{"formula": "CHCHCCH(O)CH2CH2CC(ads) → CHCHCCH(O)CH2CHCC(ads) + H(ads) on the Rh(100) surface", "xc": "rev-vdW-DF2", "C–H distance in the transition state, breaking bond [Å]": 1.73, "magnitude of the TS imaginary frequency with the slab atoms held fixed [1/cm]": 832, "Bader charge on the adsorbate in the transition state (net) [e]": -1.24, "zero-point vibrational energy correction to the forward reaction barrier [eV]": -0.23}
{"formula": "antiparallel bilayer of H-WTe2 on PtS2 sliding from AbC AcA to AbC BaB stacking", "case": "sites lettered from the bottom, anions in capitals, strained to a common lattice", "xc": "LDA", "remark": "not checked against measurements; the LDA lacks long-range dispersion", "interlayer binding energy (in AbC AcA stacking) [meV/Å²]": 16.56}